Computed values

We ran r2SCAN+rVV10 on K3SbSeS3 [R3c, rhombohedral] and found that its lowest optical vibration at Γ is 29 cm⁻¹, its highest vibration at Γ, with the longitudinal shift is 382 cm⁻¹ and its mean frequency of the polar vibrations is 98 cm⁻¹. When NdAsSe [Amm2, orthorhombic] is calculated with r2SCAN+rVV10, the lowest optical vibration at Γ is 66 cm⁻¹ and the highest vibration at Γ, with the longitudinal shift is 220 cm⁻¹. When calcite-type iron borate is calculated with r2SCAN+U, the lowest optical vibration at Γ is 222 cm⁻¹. When V2C (divanadium carbide) [P42/mnm, tetragonal] is calculated with r2SCAN, the lowest optical vibration at Γ is -77 cm⁻¹ and the highest vibration at Γ, without the longitudinal shift is 751 cm⁻¹. We ran r2SCAN+rVV10 on BaZnSiS4 [Ama2, orthorhombic] and found that its lowest optical vibration at Γ is 46 cm⁻¹, its highest vibration at Γ, with the longitudinal shift is 571 cm⁻¹ and its mean frequency of the polar vibrations is 131 cm⁻¹. When ordered MgTe0.5S0.5 [Pna21, orthorhombic] is calculated with r2SCAN+rVV10, the lowest optical vibration at Γ is 50 cm⁻¹, the highest vibration at Γ, with the longitudinal shift is 389 cm⁻¹ and the mean frequency of the polar vibrations is 266 cm⁻¹. We ran r2SCAN+U on FeVO4 (iron vanadate) [C2/m, monoclinic] and found that its lowest optical vibration at Γ is -31 cm⁻¹. When NiTi2O5 [Cmcm] is calculated with r2SCAN+U, the lowest optical vibration at Γ is 109 cm⁻¹.